Relaxed structures from a DFT study of interstitial H near the interface of h-BN on monolayer WSe2

They can include metastable forms and reference structures, such as a clean host or a free molecule. Learned potentials proposed many of the starting structures, and made any amorphous part.

A periodic cell (B168HN168Se64W32, charge -1), relaxed in HSE06+D3(BJ):
433
Lattice="13.1978 11.4296 0 -13.1978 11.4296 0 0 0 16.7688" pbc="T T T"
Se -3.342 4.171 1.588
Se -0.039 4.172 1.586
Se 3.259 4.175 1.585
Se -4.992 7.025 1.59
Se -1.689 7.029 1.592
Se 1.609 7.034 1.591
Se 4.909 7.03 1.586
Se -9.938 9.882 1.586
Se -6.638 9.884 1.587
Se -3.336 9.883 1.589
Se -0.035 9.884 1.593
Se 3.254 9.879 1.588
Se 6.565 9.885 1.587
Se 9.853 9.882 1.59
Se -11.589 12.743 1.586
Se -8.29 12.742 1.585
Se -4.989 12.742 1.588
Se -1.69 12.741 1.588
Se 1.61 12.741 1.588
Se 4.905 12.749 1.588
Se 8.206 12.742 1.587
Se 11.504 12.741 1.585
Se -6.638 15.601 1.586
Se -3.34 15.603 1.588
Se -0.038 15.597 1.588
Se 3.263 15.597 1.592
Se 6.554 15.595 1.593
Se -4.992 18.463 1.591
Se -1.692 18.457 1.591
Se 1.608 18.454 1.589
Se 4.909 18.453 1.592
Se -0.043 21.315 1.587
W -0.042 0.361 3.234
W -1.69 3.218 3.234
W 1.611 3.219 3.234
W -6.639 6.073 3.241
W -3.34 6.075 3.238
W -0.039 6.074 3.238
W 3.258 6.077 3.236
W 6.558 6.075 3.236
W -8.289 8.932 3.236
W -4.989 8.932 3.237
W -1.689 8.933 3.24
W 4.91 8.938 3.231
W 8.209 8.933 3.249
W -9.939 11.788 3.233
W -6.64 11.79 3.234
W -3.34 11.789 3.236
W -0.041 11.79 3.238
W 3.262 11.786 3.232
W 6.553 11.789 3.231
W 9.857 11.788 3.236
W -8.289 14.647 3.233
W -4.99 14.648 3.235
W -1.691 14.647 3.236
W 1.61 14.647 3.238
W 8.209 14.647 3.238
W -3.342 17.505 3.239
W -0.041 17.503 3.237
W 3.257 17.504 3.24
W -1.691 20.363 3.238
W 1.608 20.362 3.235
W 1.609 8.931 3.251
W 4.908 14.648 3.252
Se -3.338 4.17 4.885
Se -0.039 4.167 4.884
Se 3.26 4.171 4.882
Se -4.99 7.027 4.887
Se -1.689 7.026 4.886
Se 1.61 7.022 4.891
Se 4.909 7.031 4.882
Se -9.939 9.884 4.883
Se -6.64 9.887 4.884
Se -3.34 9.885 4.886
Se -0.043 9.889 4.892
Se 3.265 9.886 4.889
Se 6.555 9.889 4.888
Se 9.862 9.888 4.89
Se -11.589 12.743 4.88
Se -8.291 12.742 4.882
Se -4.991 12.743 4.882
Se -1.692 12.743 4.885
Se 1.612 12.74 4.883
Se 4.907 12.736 4.889
Se 8.206 12.74 4.882
Se 11.506 12.742 4.883
Se -6.64 15.599 4.883
Se -3.341 15.6 4.885
Se -0.041 15.597 4.885
Se 3.254 15.602 4.892
Se 6.564 15.599 4.892
Se -4.993 18.453 4.89
Se -1.691 18.457 4.884
Se 1.606 18.458 4.885
Se 4.908 18.458 4.885
Se -0.04 21.317 4.884
B 0.185 1.042 8.292
N -0.757 2.13 8.281
B 2.071 2.673 8.292
N -3.114 2.945 8.284
B -0.286 3.491 8.279
N 1.129 3.762 8.28
B -2.644 4.306 8.281
B 3.955 4.307 8.28
N -1.23 4.579 8.282
B -5 5.123 8.282
B 1.599 5.123 8.279
N -3.586 5.396 8.282
N 3.013 5.396 8.282
B -0.758 5.94 8.295
B 5.84 5.94 8.297
N -5.943 6.211 8.283
N 0.655 6.211 8.283
B -3.114 6.756 8.296
B 3.485 6.757 8.299
N -1.701 7.028 8.316
N 4.898 7.028 8.32
B -5.471 7.572 8.281
B 1.128 7.572 8.286
B 7.726 7.572 8.287
N -4.057 7.845 8.284
N 2.542 7.845 8.289
B -7.828 8.388 8.294
B -1.229 8.388 8.297
B 5.37 8.389 8.304
N -6.414 8.66 8.282
N 0.185 8.66 8.288
N 6.784 8.66 8.291
B -10.185 9.205 8.278
B -3.585 9.205 8.282
B 3.013 9.206 8.291
B 9.611 9.206 8.285
N -8.77 9.477 8.279
N -2.171 9.477 8.284
N 4.428 9.477 8.293
B -5.943 10.021 8.279
B 0.656 10.022 8.288
B 7.254 10.022 8.29
N -11.128 10.294 8.28
N -4.529 10.294 8.283
N 2.069 10.294 8.292
N 8.668 10.294 8.289
B -8.299 10.838 8.276
B -1.7 10.838 8.282
B 4.898 10.838 8.292
B 11.497 10.838 8.279
N -6.886 11.111 8.279
N -0.287 11.111 8.287
N 6.312 11.111 8.292
B -10.657 11.654 8.29
B -4.058 11.655 8.294
B 2.541 11.654 8.304
B 9.139 11.654 8.299
N -9.243 11.926 8.277
N -2.644 11.926 8.282
N 3.955 11.926 8.293
N 10.554 11.926 8.282
B -6.413 12.471 8.292
B 0.186 12.471 8.3
B 6.784 12.471 8.304
N -11.599 12.743 8.311
N -5 12.743 8.313
N 1.599 12.743 8.321
N 8.198 12.743 8.32
B -8.771 13.287 8.277
B -2.171 13.287 8.282
B 4.427 13.286 8.291
B 11.026 13.287 8.281
N -7.356 13.56 8.28
N -0.757 13.56 8.286
N 5.842 13.56 8.292
B -4.528 14.103 8.294
B 2.071 14.103 8.301
B 8.669 14.102 8.299
N -9.713 14.375 8.28
N -3.114 14.375 8.283
N 3.484 14.375 8.29
B -6.885 14.921 8.28
B -0.286 14.92 8.283
B 6.312 14.92 8.288
N -5.471 15.192 8.281
N 1.128 15.192 8.285
N 7.727 15.192 8.287
B -2.644 15.737 8.281
B 3.955 15.736 8.287
N -7.829 16.009 8.283
N -1.23 16.009 8.283
N 5.369 16.009 8.288
B -5 16.553 8.28
B 1.599 16.553 8.281
N -3.586 16.826 8.282
N 3.013 16.826 8.285
B -0.759 17.369 8.295
B 5.84 17.369 8.297
N -5.944 17.641 8.285
N 0.655 17.641 8.281
B -3.114 18.186 8.296
B 3.485 18.186 8.296
N -1.701 18.458 8.315
N 4.898 18.458 8.316
B 1.128 19.002 8.28
N -4.057 19.275 8.287
N 2.542 19.275 8.282
B -1.229 19.818 8.295
N 0.185 20.09 8.282
N -2.171 20.907 8.283
B 0.656 21.451 8.278
N -0.287 22.541 8.279
N 0.185 1.041 11.618
B -0.759 2.13 11.62
N 2.07 2.674 11.617
B -3.116 2.946 11.625
N -0.287 3.49 11.618
B 1.127 3.763 11.62
N -2.643 4.307 11.621
N 3.956 4.307 11.621
B -1.229 4.579 11.621
N -5 5.123 11.626
N 1.599 5.123 11.621
B -3.586 5.395 11.625
B 3.014 5.397 11.626
N -0.758 5.94 11.621
N 5.842 5.939 11.629
B -5.943 6.211 11.627
B 0.657 6.213 11.625
N -3.115 6.756 11.623
N 3.485 6.756 11.631
B -1.7 7.028 11.625
B 4.899 7.03 11.64
N -5.471 7.573 11.624
N 1.128 7.572 11.629
N 7.727 7.572 11.635
B -4.057 7.844 11.624
B 2.543 7.846 11.64
N -7.828 8.389 11.622
N -1.229 8.389 11.626
N 5.37 8.389 11.646
B -6.414 8.661 11.623
B 0.186 8.662 11.633
B 6.783 8.662 11.648
N -10.185 9.205 11.62
N -3.586 9.205 11.624
N 3.013 9.205 11.647
N 9.612 9.205 11.629
B -8.771 9.477 11.621
B -2.171 9.477 11.627
N -5.943 10.022 11.622
N 0.656 10.021 11.636
N 7.255 10.021 11.646
B -11.128 10.294 11.619
B -4.528 10.294 11.624
B 2.072 10.294 11.649
B 8.667 10.293 11.64
N -8.299 10.838 11.62
N -1.7 10.838 11.626
N 4.899 10.838 11.649
N 11.497 10.838 11.621
B -6.885 11.11 11.621
B -0.285 11.109 11.633
N -10.656 11.654 11.618
N -4.057 11.654 11.622
N 2.542 11.654 11.647
N 9.141 11.654 11.631
B -9.242 11.927 11.62
B -2.642 11.926 11.625
B 10.553 11.926 11.626
N -6.414 12.471 11.62
N 0.185 12.47 11.631
N 6.784 12.471 11.647
B -11.599 12.743 11.618
B -4.999 12.743 11.622
B 1.601 12.741 11.642
B 8.196 12.742 11.64
N -8.771 13.287 11.618
N -2.171 13.287 11.623
N 4.428 13.287 11.648
N 11.026 13.287 11.621
B -7.356 13.56 11.621
B -0.756 13.558 11.627
B 5.841 13.558 11.649
N -4.528 14.103 11.621
N 2.071 14.103 11.633
N 8.669 14.104 11.63
B -9.713 14.377 11.62
B -3.114 14.375 11.623
B 3.486 14.374 11.642
N -6.885 14.92 11.621
N -0.286 14.919 11.623
N 6.313 14.92 11.636
B -5.471 15.192 11.623
B 1.129 15.19 11.628
B 7.726 15.191 11.633
N -2.643 15.736 11.622
N 3.956 15.736 11.63
B -7.828 16.01 11.625
B -1.228 16.007 11.623
B 5.37 16.007 11.633
N -4.999 16.552 11.624
N 1.6 16.552 11.623
B -3.585 16.825 11.625
B 3.014 16.824 11.627
N -0.757 17.368 11.621
N 5.841 17.369 11.626
B -5.942 17.642 11.632
B 0.657 17.64 11.622
N -3.114 18.185 11.624
N 3.485 18.185 11.622
B -1.7 18.457 11.623
B 4.899 18.457 11.625
N 1.128 19.002 11.62
B -4.058 19.274 11.632
B 2.542 19.273 11.621
N -1.229 19.818 11.621
B 0.185 20.09 11.62
B -2.173 20.906 11.625
N 0.656 21.451 11.618
B -0.287 22.54 11.62
B 4.428 9.479 11.66
B 6.311 11.109 11.66
B 3.958 11.924 11.661
B 0.188 1.041 14.945
B 2.072 2.671 14.945
N 3.012 5.39 14.945
B -0.756 5.938 14.946
B 5.838 5.941 14.941
B 3.485 6.755 14.929
N -1.699 7.027 14.929
N 4.897 7.021 14.911
N 2.54 7.837 14.939
N 8.677 10.295 14.939
B -10.655 11.653 14.949
B 9.141 11.654 14.93
N 10.56 11.926 14.946
B -6.412 12.47 14.95
B 0.189 12.473 14.943
N -11.596 12.741 14.926
N -4.999 12.742 14.929
N 1.594 12.748 14.913
N 8.205 12.744 14.911
B -4.529 14.104 14.949
B 2.07 14.104 14.931
B 8.67 14.099 14.941
N 3.48 14.382 14.941
N 1.124 15.197 14.948
B -0.76 17.372 14.947
B 3.485 18.185 14.947
N -1.701 18.46 14.928
N 4.9 18.457 14.93
B -1.229 19.819 14.946
N -0.753 2.129 14.954
N -3.11 2.945 14.951
B -0.284 3.489 14.958
N 1.13 3.759 14.956
B -2.642 4.304 14.96
B 3.956 4.305 14.952
N -1.228 4.577 14.957
B -5 5.118 14.969
B 1.601 5.121 14.954
N -3.584 5.395 14.963
N -5.942 6.21 14.968
N 0.656 6.207 14.952
B -3.112 6.754 14.951
B -5.469 7.569 14.967
B 1.132 7.571 14.952
B 7.719 7.581 14.982
N -4.055 7.844 14.964
B -7.826 8.385 14.951
B -1.224 8.388 14.953
B 5.356 8.397 14.989
N -6.412 8.658 14.964
N 0.186 8.659 14.965
N 6.784 8.66 15.013
B -10.183 9.204 14.963
B -3.582 9.204 14.967
B 3.03 9.203 15.002
B 9.611 9.209 14.951
N -8.768 9.475 14.963
N -2.169 9.476 14.967
B -5.941 10.019 14.966
B 0.667 10.023 14.984
B 7.249 10.037 15.001
N -11.126 10.293 14.96
N -4.528 10.293 14.964
N 2.07 10.294 15.014
B -8.297 10.836 14.966
B -1.695 10.838 14.969
B 11.499 10.838 14.954
N -6.883 11.109 14.964
N -0.286 11.112 14.969
B -4.056 11.654 14.951
B 2.556 11.663 14.991
N -9.24 11.923 14.962
N -2.643 11.926 14.964
B 6.784 12.454 14.99
B -8.769 13.285 14.96
B -2.171 13.288 14.961
B 4.418 13.274 15.003
B 11.029 13.286 14.952
N -7.355 13.557 14.958
N -0.76 13.563 14.953
N 5.842 13.559 15.014
N -9.712 14.371 14.955
N -3.115 14.376 14.961
B -6.885 14.92 14.959
B -0.287 14.923 14.954
B 6.31 14.909 14.984
N -5.471 15.192 14.961
N 7.729 15.19 14.969
B -2.646 15.739 14.963
B 3.954 15.734 14.953
N -7.829 16.005 14.951
N -1.232 16.012 14.958
N 5.369 16.008 14.966
B -5.003 16.556 14.968
B 1.598 16.554 14.956
N -3.587 16.827 14.966
N 3.011 16.829 14.954
B 5.841 17.364 14.954
N -5.944 17.641 14.968
N 0.654 17.643 14.959
B -3.117 18.19 14.952
B 1.128 19.002 14.961
N -4.057 19.276 14.964
N 2.543 19.275 14.96
N 0.187 20.09 14.959
N -2.167 20.907 14.952
B 0.658 21.451 14.961
N -0.283 22.54 14.957
N 4.421 9.456 15.059
N 6.334 11.115 15.057
N 3.941 11.943 15.06
B 4.899 10.838 15.475
H 4.901 10.837 16.743
